Simulation summary

GGA-PBEsol run on hydroxylated (101) face of α-cristobalite SiO2 with 4.9 OH nm⁻² present as single silanols, band of the O-H stretch of OH bonded to Si (one mode per cell) at the reacting site after the step O-SiMe3* + SiCl4 → O-SiCl3* + SiMe3Cl (earlier: SiMe3(NMe2) binds at O-H and loses NMe2 as HNMe2), 1.6 nm² cell (remark: not checked against measurements; the product may have lower forms) finished: surface-normal component of the infrared intensity per cell = 44 km/mol
r²SCAN+rVV10 run on bare Mo(110), band of the rock of CH3 bonded to Pt (the lower in wavenumber of 2 such; one mode per cell) at the reacting site after the step Pt(MeCp)Me3 → Pt(MeCp)Me2* + Me*, 1.1 nm² cell (remark: not checked against measurements; other bonds also changed, which the equation doesn't show; the product may have lower forms) finished: surface-normal component of the infrared intensity per cell = 0.6 km/mol
GGA-PBEsol run on β-Si3N4(0001) with 6.0 NH2/nm² and 6.0 NH/nm², band of the Hf-N stretch of NH2 bonded to Hf (one mode per cell) at the reacting site before the step N-HfCl2(NH2)* + NH3 → N-HfCl(NH2)2* + HCl (earlier: HfCl4 binds at N-H and loses Cl as HCl, then NH3 replaces the grafted group's Cl with NH2, releasing HCl), 1.5 nm² cell (remark: not checked against measurements; less sure, as it couples to atoms that were held) finished: surface-normal component of the infrared intensity per cell = 2.1 km/mol
GGA-PBEsol run on bare silicon (001) surface with a 2×1 reconstruction, band of the bend of OH bonded to Ge (one mode per cell) at the reacting site after the step H2O(g) → OH* + H* (at neighbouring atoms of two dimers in one row (bare Ge and bare Ge)), 2.4 nm² cell (remark: not checked against measurements; the product may have lower forms) finished: surface-normal component of the infrared intensity per cell = 32 km/mol
GGA-PBEsol run on OH-covered monoclinic HfO2(-111) (2.3 terminal OH nm⁻², 2.3 bridging OH nm⁻²), band of the C-H stretch of CH3 bonded to Al and Hf (the lower in wavenumber of 2 such; one mode per cell) at the reacting site after the step O-H* + AlMe3 → O-AlMe2* + CH4, 1.3 nm² cell (remark: not checked against measurements; the product may have lower forms) finished: surface-normal component of the infrared intensity per cell = 5.8 km/mol
rev-vdW-DF2 run on hydroxylated α-Al2O3(0001), with 15.3 bridging OH per nm², band of the Ru-C stretch of C bonded to three C and Ru (mixed with the antisymmetric Ru-C stretch of CH bonded to two C and Ru; one mode per cell) at the reacting site after the step O-H* + Ru(EtCp)2 → O-Ru(EtCp)* + EtCpH, 1.4 nm² cell (remark: not checked against measurements; the product may have lower forms) finished: surface-normal component of the infrared intensity per cell = 0.0 km/mol
rev-vdW-DF2 run on amorphous InGaZnO4 surface with 6.9 OH groups per nm², band of the bend of OH bonded to Ga and In (the 4th highest in wavenumber of 4 such; 2 modes per cell) at the reacting site after the step O-H* + WF6 → O-WF5* + HF, 1.2 nm² cell (remark: not checked against measurements; one small patch, and a learned potential made the glass; the product may have lower forms) finished: surface-normal component of the infrared intensity per cell = 8.7 km/mol
rev-vdW-DF2 run on bare Ir(111) surface, band of the skeletal bend at N bonded to two C and two Ir (mixed with the skeletal bend at Ir bonded to 9 Ir and N; the 3rd highest in wavenumber of 3 such; one mode per cell) at the reacting site after the step Ti(NMe2)4 → Ti(NMe2)3* + NMe2*, 1.0 nm² cell (remark: not checked against measurements; the product may have lower forms) finished: surface-normal component of the infrared intensity per cell = 0.0 km/mol
GGA-PBEsol run on hydrogen-terminated germanium (111) with one hydrogen atom on every surface atom, band of the Ge-H stretch of GeH bonded to three Ge (the lower in wavenumber of 2 such; 2 modes per cell) at the reacting site after the step Ge-H* + SiMe3(NMe2) → Ge-SiMe3* + HNMe2, 1.2 nm² cell (remark: not checked against measurements; the product may have lower forms) finished: surface-normal component of the infrared intensity per cell = 33 km/mol